Simulation summary

Crystal & Symmetry & Case & Theory & Remark & Result & experimental value \\
\hline
BeZnSTe & Cm, no. 8 & +1.6% biaxial strain parallel to (001) & r2SCAN & - & volume per atom 21.2 Å³/atom & - \\
fergusonite LaNbO4 & C2/c, no. 15 & +3% biaxial strain parallel to (001) & optB88-vdW & doubtful & strain energy 4.417 meV atom⁻¹; average in-plane stress (σ_xx + σ_yy)/2 (tensile > 0) 1.339 GPa & - \\
RuRh & P2/m, no. 10 & +1.5% biaxial strain parallel to (010) & PBE & - & total density of states (TDOS) at E_F 1.155 states/eV per atom; strain energy 10.85 meV atom⁻¹; average in-plane stress (σ_xx + σ_yy)/2 (tensile > 0) 8.118 GPa & - \\
LiFe5F12 & Cmmm, no. 65 & - & r2SCAN & - & largest on-site spin moment 3.970 Bohr magnetons & - \\
Zr2Ti3N5 & C2/m, no. 12 & under 1.5 GPa pressure & r2SCAN & - & calculated band gap 0.00 eV & - \\
B2 CoAl & Pm-3m, no. 221 & - & PBEsol & - & density ρ 6.347 g cm⁻³; average nearest-neighbor distance 2.444 Å; lattice parameter a 2.822 Å; minimum nearest-neighbour distance for Co 2.444 Å & density 6.04 g/cm³, a = 2.86 Å (CsCl type) \\
MgSiO3 & Ibam & - & PBE & - & lattice parameter a 9.549 Å; b 10.89 Å; c 5.513 Å; density ρ 2.327 g cm⁻³; average nearest-neighbor distance 1.696 Å; minimum nearest-neighbour distance for Mg 1.951 Å & MgSiO3 (high clinoenstatite (triclinic)): density 3.075 g/cm³ (298 K) \\
CoCu2Al & R3m, no. 160 & - & EAM (force field) & - & lowest optical phonon frequency at Γ (imaginary shown as negative) 60.38 cm⁻¹ & - \\